Compound & Symmetry & Theory & Result \\
\hline
Cs$_3$IBr$_2$ & P$\bar{3}$m1, trigonal & r2SCAN+rVV10 & in-plane (ab) hole effective mass 4.6 m_0 \\
C$_4$H$_9$CdCl$_3$N$_2$O & P2$_1$/c, monoclinic & r2SCAN+rVV10 & m$_h$* along c 2.3 m_0 \\
Rb$_3$BiCl$_6$ & P2$_1$/c, monoclinic & r2SCAN+rVV10 & hole effective mass along the b axis 5.1 m_0; hole effective mass at 11° from the c* axis 5.5 m_0; m$_h$ at 11° to [100] 6.9 m_0 \\
ZrF$_4$·3H$_2$O & P2$_1$/c, monoclinic & r2SCAN+rVV10 & effective mass of holes at an angle of 19° to [101] 19 m_0; hole effective mass along the b axis 24 m_0 \\
Sr$_3$CuPtO$_6$ & C2/c, monoclinic & r²SCAN & hole effective mass at 38° from the normal to the bc plane 2.2 m_0; hole effective mass along the b axis 7.5 m_0; hole effective mass at 38° from the c axis 13 m_0 \\
AlNbO4 & Pnc2 & r²SCAN & m$_h$* along c 0.99 m_0; hole effective mass along the a axis 3.9 m_0; hole effective mass along the b axis 8.9 m_0 \\
Li$_3$Mg$_2$PaSe$_6$ & C2/m, monoclinic & r²SCAN & hole effective mass along the b axis 0.53 m_0; effective mass of holes at an angle of 12° to [101] 0.76 m_0; effective mass of holes at an angle of 13° to [10$\bar{1}$] 3.6 m_0 \\
Ba$_2$(OH)$_2$IBr & P3m1, trigonal & r²SCAN & in-plane (ab) hole effective mass 1.4 m_0 \\
SrNi$_2$(PO$_4$)$_2$ & R$\bar{3}$, rhombohedral & r2SCAN+U & in-plane (ab) hole effective mass 4.9 m_0; m$_h$* along c 16 m_0 \\
AgBi$_2$CuSe$_4$ & Pmn2$_1$, orthorhombic & r2SCAN+rVV10 & hole effective mass along the a axis 0.45 m_0; hole effective mass along the b axis 0.50 m_0; m$_h$* along c 2.0 m_0 \\
Tl3CrS3 & P21/m & r2SCAN+rVV10 & hole effective mass perpendicular to the bc plane 0.21 m_0; hole effective mass along the b axis 0.44 m_0; m$_h$* along c 5.0 m_0 \\
SnB$_2$S$_4$ & Cccm, orthorhombic & r²SCAN & m$_h$* along c 0.46 m_0; hole effective mass along the a axis 0.51 m_0; hole effective mass along the b axis 3.2 m_0 \\